Computed values

Mo(CH2CHCHCH2)3(g) + 24 N2O(g) → Mo(s) + 12 CO2(g) + 9 H2(g) + 24 N2(g) / r2SCAN+rVV10//rev-vdW-DF2 (remark: this method missed its lab check, putting depositions too far uphill) / reaction energy (electronic): -57.11 eV / Gibbs reaction energy at 200 °C, all gases at 1 bar each: -73.07 eV / Gibbs reaction energy at 300 °C, all gases at 1 bar each: -75.86 eV / Gibbs reaction energy at 400 °C, all gases at 1 bar each: -78.70 eV
reaction Ru(CH3)Cp(CO)2(g) + 3 N2H4(g) → Ru(s) + 6 HCN(g) + 2 CO(g) + 7 H2(g) / optB88-vdW//rev-vdW-DF2 (remark: this method missed its lab check, putting depositions too far uphill) / reaction energy (electronic): 7.89 eV / Gibbs reaction energy at 200 °C, all gases at 1 bar each: -1.42 eV / Gibbs reaction energy at 300 °C, all gases at 1 bar each: -2.95 eV / Gibbs reaction energy at 400 °C, all gases at 1 bar each: -4.49 eV
reaction Rh(C2H4)2(acac)(g) + 8 N2O(g) → Rh(s) + 2 C2H4(g) + 5 CO2(g) + 7/2 H2(g) + 8 N2(g), acac: acetylacetonate / rev-vdW-DF2 (remark: this method missed its lab check, putting depositions too far uphill) / reaction energy (electronic): -17.08 eV / Gibbs reaction energy at 200 °C, all gases at 1 bar each: -24.55 eV / Gibbs reaction energy at 300 °C, all gases at 1 bar each: -25.87 eV / Gibbs reaction energy at 400 °C, all gases at 1 bar each: -27.21 eV